Simulation summary

## zinc cadmium oxide Zn3CdO4 in Pm-3m, No. 221
GGA-PBEsol results
remark: doubtful: it includes the strain energy of another functional's geometry
mixing energy relative to CdO and ZnO in the Fm-3m structure: 91.86 meV/atom

## Co-Ag-Cu compound Co2AgCu in Cm, No. 8, (010) face, t_film = 6.5 Å
vdW-DF-cx results
magnetization M: 0.85 μB per atom

## Heusler LiPd2Ga
GGA-PBEsol results
electronic DOS in a window of about ±0.2 eV centered on the Fermi energy: 0.439 states/eV per atom
average vF: 6.309 10⁵ m/s

## Heusler NbNi2Al(110), t_film = 4.2 Å
r²SCAN results
electronic DOS in a window of about ±0.2 eV centered on the Fermi energy: 0.624 states/eV per atom

## CsSbO2(001) in C2/c, No. 15, t_film = 4.7 Å
BLYP+D3 results
surface energy σ: 0.34 J/m^2

## Na3ClI2(11-20) in P-3m1, No. 164, t_film = 6.6 Å
GGA-PBE results
mean NN distance: 2.985 angstrom
z_max − z_min of the slab's atomic positions: 4.754 angstrom
shortest interatomic distance d_min: 2.783 angstrom

## La2Pt3AuSi4 in Amm2
PET-OMat-S (machine-learned potential) results
incompressibility: 120 GPa

## titanium molybdenum selenide TiMoSe4 in P-6m2, No. 187, As_Se defect (next to 3 Mo), sublattice concentration 1/16
PBE+D3(BJ) results
electronic DOS in a window of about ±0.4 eV centered on the Fermi energy: 0.453 states/eV per atom

## chromium(III) oxychloride in Pmmn, No. 59, sheet, 2-layer stack
r²SCAN results
ionisation energy: 6.43 eV

## CuPt-ordered Ga2PAs, neutral v_Ga defect (next to 1 As and 3 P), 28-atom supercell
LDA results
remark: doubtful
net spin magnetic moment per cell: 0.000 μ_B
maximum local spin moment: 0.000 μ_B

## Ga2Al2PAs3 in R3m
LDA results
lattice constant a: 3.933 angstrom
c-axis length: 38.58 angstrom
volumetric mass density: 4.330 g/cc
mean NN distance: 2.393 angstrom
shortest interatomic distance d_min: 2.336 angstrom

## hafnium silicide Hf3Si2 in P4/mbm, No. 127
r²SCAN results
electronic DOS in a window of about ±0.4 eV centered on the Fermi energy: 0.614 states/eV per atom

## 2H-tungsten diselenide, Cl_Se defect, sublattice concentration 1/16
r2SCANh results
calculated HOMO-LUMO gap: 0.000 eV

## aluminum indium gallium antimonide AlInGa6Sb8 in F-43m, No. 216
GGA-PBE results
average volume per atom: 30.7 A^3/atom

## TiMoS2Se2 in P3m1, No. 156, neutral Mo_i defect, 24-atom host supercell, chemical potentials taken from the elemental phases
PET-MAD-S 1.6 (machine-learned potential) results
remark: doubtful: it includes the strain energy of another functional's geometry
ΔEf: -0.93 eV

## hafnium titanium vanadium nitride Hf2TiVN4 in P2/m, No. 10, Sn_V defect, sublattice concentration 1/4
r²SCAN results
remark: doubtful: it includes the strain energy of another functional's geometry
ΔE_sub: 5.86 eV